Simulation summary

According to PBEsol on r²SCAN+rVV10 geometries, a freestanding (001)-oriented Hf0.5Zr0.5O2 thin film 6 cation layers thick, cut from the ferroelectric orthorhombic Pca2_1 phase (polar axis c, Hf and Zr in alternate planes, with 1 × (O replaced by N on the positive face and H⁺ added on the negative face) per 26 Å² cell) (remark: not checked against measurements; sensitive to the arrangement of H) has a vacuum level (VL) offset of the +P face with respect to the −P face of 1.46 eV.
At the HSE06 on r²SCAN+rVV10 geometries level, a freestanding (001)-oriented ZrO2 thin film 2 cation layers thick, cut from the ferroelectric orthorhombic Pca2_1 phase (spontaneous polarization along c, positive termination takes up 1 OH⁻ and negative termination 1 H⁺, both per 27 Å²) (remark: not checked against measurements; it may have no barrier to the lower form; sensitive to the arrangement of H; only metastable) shows a vacuum level (VL) offset of the +P face with respect to the −P face of 0.27 eV.
According to LDA on r²SCAN+rVV10 geometries, a freestanding (101)-oriented HfO2 thin film 8 cation layers thick, cut from the ferroelectric orthorhombic Pca2_1 phase (spontaneous polarization along c, positive termination takes up 1 OH⁻ and negative termination 1 H⁺, both per 36 Å²) (remark: not checked against measurements; sensitive to the arrangement of H) has a vacuum level (VL) offset of the +P face with respect to the −P face of 0.13 eV.